[PBEsol] AuAl7 (Fm-3m, No. 225), neutral aluminum monovacancy (V_Al) (next to 10 Al and 2 Au), 64-atom cell, Au-rich growth conditions (remark: doubtful): formation energy = 0.52 eV
[HSE06] SrPtPd2As (C2/m, No. 12), magnesium-for-strontium substitution (Mg_Sr), 1 of 6 replaced (remark: doubtful: it includes the strain energy of another functional's geometry): substitution energy = 1.55 eV
[HISS] CsKAgSb (110) (Ama2, No. 40), slab thickness = 10.2 Å: calculated smallest direct gap = 1.120 eV
[PBEsol] Sc8C2N3 (C2/m, No. 12) (remark: without LO-TO splitting): highest zone-center phonon frequency = 588 cm-1
[r2SCAN] Ti2V4W3 (P-3m1), (10-10) surface, 11.3 Å film: density of states within about 0.2 eV of the Fermi level = 1.429 states/eV per atom
[rSCAN] B2PSb (11-20) (R3m, No. 160), slab thickness = 6.9 Å: ionization energy = 5.28 eV
[r2SCAN+D3(BJ)] MgAl2Se4 (R-3m, No. 166), freestanding sheet, 1L: electron affinity = 3.20 eV
[PBEsol] Li2CrCl4 (C2/c), neutral Li vacancy (6-fold site), 28-atom cell (remark: not the ground state): net spin moment of the cell = 15 μB, largest spin moment on one atom = 3.422 μB
[PBEsol] FeCoNi3 (100) (I4mm, No. 107), slab thickness = 4.9 Å: density of states within about 0.2 eV of the Fermi level = 1.530 states/eV per atom, spin polarisation near the Fermi level = -76.45 %, largest spin moment on one atom = 2.865 μB
[HSE12s] Zr6Ni2Si5Ge (P1, No. 1), close dopant pair: density of states within about 0.4 eV of the Fermi level = 0.368 states/eV per atom
[MACE-MPA-0 (machine-learned potential)] Y3Pd (Pnma): formation energy = -0.48 eV/atom
[PBEsol] ZrTaIr2 (P4/mmm, No. 123): density of states within about 0.4 eV of the Fermi level = 0.751 states/eV per atom
[PBEsol] PtNi2CuAl4 (P4mm, No. 99): volume = 12.7 Å³/atom
[RS-DDH+SOC] In2Al3PAs4 (I-4m2, No. 119), antimony-for-arsenic substitution (Sb_As) (site 1 of 2), 1 of 12 replaced: calculated widest gap near the Fermi level = 1.419 eV, calculated gap between filled and empty levels = 1.419 eV
[PBEsol] RbMn4CrS8 (Cm): density = 4.432 g/cm³, mean distance to the nearest neighbour = 2.354 Å, lattice constant a = 17.24 Å, lattice constant b = 3.319 Å, lattice constant c = 8.303 Å, β of the conventional cell = 104.6 °
[r2SCAN+D3(BJ)-ATM+SOC] Ta2Au (100) (Fmmm, No. 69), slab thickness = 9.1 Å: density of states within about 0.2 eV of the Fermi level = 0.922 states/eV per atom
[r2SCAN+D3(BJ)-ATM] YSc6InN8 (R3m, No. 160), neutral scandium monovacancy (V_Sc) (site 5 of 6), 48 atoms/cell (remark: doubtful: the moment doesn't fit the electron count, so bands are partly filled on this k-mesh): net spin moment of the cell = 2.28 μB, largest spin moment on one atom = 0.419 μB
[optB88-vdW] SrRuGa (101) (P4/nmm, No. 129), slab thickness = 11.3 Å: work function = 3.91 eV
[LDA] NiCuAl (001) (Cmcm, No. 63), slab thickness = 9.5 Å: work function = 4.91 eV
[r2SCAN+D3(BJ)] HfZr2TaS8 (C2/m, No. 12), bismuth-for-sulfur substitution (Bi_S) (site 3 of 4), 1 of 16 replaced: lattice constant a = 24.91 Å, lattice constant b = 3.563 Å, lattice constant c = 6.193 Å, mean distance from the doped site to its 3 nearest neighbours = 3.025 Å, change in volume per atom = 2.437 %
[r2SCAN+rVV10] FeCo3B4 (Pm, No. 6), copper-for-cobalt substitution (Cu_Co) (site 3 of 3), 8.33% Cu substitution: density of states within about 0.4 eV of the Fermi level = 0.369 states/eV per atom, spin polarisation near the Fermi level = -15.38 %, net spin moment of the cell = 3.625 μB, largest spin moment on one atom = 1.667 μB
[WC] Fe6BSiGe (P-6, No. 174): volume = 10.8 Å³/atom
[HSE06] Al5PNAsSb2 (Cm, No. 8): calculated band gap = 0.00 eV
[HSE06] MoSi2-type Ti2Pd, hafnium-for-titanium substitution (Hf_Ti), 1 of 18 replaced: density of states within about 0.4 eV of the Fermi level = 0.511 states/eV per atom